Calculated properties

The V_Al⁰ defect (next to 8 Al and 4 Ti) in TiMoAl₄ (No. 119) (48-atom supercell) was studied in HISS, where its density of states within about 0.4 eV of the Fermi level equals 0.404 states/eV per atom.
Within r²SCAN, the Ir_Pd defect (6-fold site) in Pd₂TlSe₃ (No. 164) (on 1 of 12 sublattice sites) is found to have a substitution energy of 0.40 eV.
Within mBEEF, the (1 0 0) surface of Ca₃Mg₂In₃ (No. 71) (d_slab = 11.7 Å) is found to have a density of states within about 0.2 eV of the Fermi level of 0.587 states/eV per atom.
HfTa₅Mo₄ (No. 123) was studied in r²SCAN+SOC (remark: doubtful: it includes the strain energy of another functional's geometry), where its energy of formation equals -0.13 eV per atom.
Within r²SCAN+rVV10, the V_S⁰ defect (next to 3 W) in TaWS₂Se₂ (No. 160) (24-atom supercell) is found to have a density of states within about 0.4 eV of the Fermi level of 0.368 states/eV per atom.
Within HSE06, the (100) surface of BaMgAg (P4/nmm) (11.7 Å film) (remark: doubtful: it includes the strain energy of another functional's geometry) is found to have a surface energy of 0.50 J/m².
The (1 0 0) surface of La₂AlSi (No. 11) (d_slab = 11.7 Å) was studied in PET-MAD-S 1.6 (machine-learned potential), where its surface energy equals 1.12 J/m².
Within HSE12s, a film, in (100) orientation, of Ti₂In₅ (approximately 10 Å thick, with Cd on the outermost In sites) (remark: doubtful) is found to have a density of states within about 0.2 eV of the Fermi level of 0.418 states/eV per atom.
The Zn_Cr defect in a sheet of CrPS₃Te (on 1 of 6 sublattice sites) was studied in PBEsol, where its lattice constant a equals 7.640 Å, its lattice constant b equals 11.63 Å, its height between the outermost atoms equals 3.712 Å, its mean distance from the doped site to its 8 nearest neighbours equals 2.888 Å and its change in area per atom equals 1.612 %.
In the lab, Se (phase not stated) shows a work function of 5.9 eV (clean surface in vacuum). The (1 1 1) surface of Se (No. 221) (d_slab = 12.9 Å) was studied in HSE06, where its work function equals 5.19 eV.
As substituting for Ge (site 4 of 9) in SnGe9Si2 (Cm) (1 in 27) was studied in r²SCAN, where its lattice constant a equals 13.36 Å, its lattice constant b equals 4.067 Å, its lattice constant c equals 11.40 Å, its mean distance from the doped site to its 4 nearest neighbours equals 2.496 Å and its change in volume per atom equals 0.543 %.
Rb₂LiIrH₆ (No. 164) was studied in PBEsol, where its energy of formation equals -0.47 eV per atom.
Within PBEsol, Cu₂GaBSe₂S₂ (No. 40) is found to have an energy of formation of -0.35 eV per atom.
Within LDA, the Hᵢ⁰ defect in Nb₇Rh (No. 166) (32-atom supercell, Nb-rich conditions) (remark: doubtful: it includes the strain energy of another functional's geometry) is found to have a defect formation energy of -0.65 eV.
PbSnO₃ (No. 161) was studied in MACE-MPA-0 (machine-learned potential), where its bulk modulus equals 110 GPa.
The (112̄0) surface of Pt₂NiCuAl₆ (No. 156) (d_slab = 6.2 Å) was studied in LDA, where its calculated band gap equals 0.00 eV.
The (11-20) surface of RhCo2Ni (P3m1) (7.7 Å film) was studied in HSE06 (remark: doubtful: it includes the strain energy of another functional's geometry), where its surface energy equals 1.87 J/m².
Within LDA, K₂SCl₄Br₂ (No. 87) is found to have a calculated band gap of 1.88 eV.
A film, in (0001) orientation, of Hf₂Se (around 12 Å in thickness) was studied in r²SCAN+SOC, where its work function equals 4.19 eV.
Within r²SCAN, Sn substituting for Al (8-fold site) in BaGa4Al3 (P4/mmm) (1 in 12) is found to have a density of states within about 0.4 eV of the Fermi level of 0.266 states/eV per atom.
The (1 0 0) surface of Np₂Rh₂In (No. 127) (d_slab = 3.7 Å) was studied in HSE06, where its density of states within about 0.2 eV of the Fermi level equals 0.469 states/eV per atom, its spin polarisation near the Fermi level equals -4.87 % and its largest spin moment on one atom equals 3.617 μB.
TaNb3B4 (Pm-3m) was studied in WC (remark: doubtful: it includes the strain energy of another functional's geometry), where its energy of mixing from TaB and NbB in the Fm-3m structure equals -1.485 meV/atom.
Within r²SCAN+rVV10, Cr substituting for W in W2C (Pbcn) (1 in 16) is found to have a density of states within about 0.4 eV of the Fermi level of 0.496 states/eV per atom.
The Ge_Si defect in Pd₁₃Si₂ (No. 2) (on 1 of 4 sublattice sites) was studied in PBEsol, where its substitution energy equals 0.65 eV.
The (1 0 1) surface of W₃B₂ (No. 127) (d_slab = 9.7 Å) was studied in optPBE-vdW (remark: doubtful: it includes the strain energy of another functional's geometry), where its surface energy equals 3.33 J/m².
Within PBEsol, the (0 0 1) surface of ScCo₄Sn₂Ge₄ (No. 121) (d_slab = 4.1 Å) is found to have a density of states within about 0.2 eV of the Fermi level of 0.709 states/eV per atom.
Within HSE06, the In_Al⁰ defect in In₃AlSb₄ (No. 156) (pure-element reservoirs, 32-atom supercell) (remark: doubtful: it includes the strain energy of another functional's geometry) is found to have a defect formation energy of -0.01 eV.
CdIn4Sn4 (Cm) was studied in SevenNet-0 (machine-learned potential), where its highest zone-centre vibration of the computed cell equals 86.12 cm⁻¹.
The (1 0 0) surface of ScZrSi (No. 129) (d_slab = 16.0 Å) was studied in PBEsol, where its surface energy equals 1.71 J/m².
Within HISS, the (112̄0) surface of RbHgTlCl₆ (No. 149) (d_slab = 10.2 Å) (remark: doubtful: it includes the strain energy of another functional's geometry) is found to have a surface energy of 0.10 J/m².
Y₂Pt₃AlSi₄ (No. 115) was studied in r²SCAN, where its lattice constant a equals 4.053 Å and its lattice constant c equals 10.45 Å.
Ge substituting for Al in Zr6RhAl2 (P-62m) (1 in 6) was studied in SevenNet-l3i5 (machine-learned potential), where its substitution energy equals -1.16 eV.